First-principles data

We ran hybrid DFT (HSE06) on a Cd–Li defect pair (Cd_Ga–Liᵢ) in wurtzite gallium nitride (space group P6₃mc) (charge +1, spin 1/2, about Cs symmetry, nucleus: Ga with 4 N at 1.94 to 1.95 Å, 1.95 Å from the atom with the most spin) and found that its quadrupole coupling eQVzz/h of ⁶⁹Ga is 10.4 MHz, its field-gradient asymmetry η is 0.41, its net spin on the atom (in its Voronoi cell) is -0.005 electrons, its net s spin on the atom (in its PAW sphere) is -0.005 electrons, its net p spin on the atom (in its PAW sphere) is -0.008 electrons and its net d spin on the atom (in its PAW sphere) is 0.009 electrons. When a Si–Zn defect pair (Si_Ga–Zn_Ga) in beta-gallium oxide (space group C2/m) (charge +1, spin 1/2, on the Ga site with 4 O at a mean 1.84 Å and the Ga site with 4 O at a mean 1.84 Å, about C1 symmetry, nucleus: Ga with 4 O at 1.82 to 1.87 Å, 3.25 Å from the atom with the most spin) is calculated with PBEsol on HSE06 geometries (remark: the sign means little, as η is near 1), the quadrupole coupling eQVzz/h of ⁶⁹Ga is 18.9 MHz.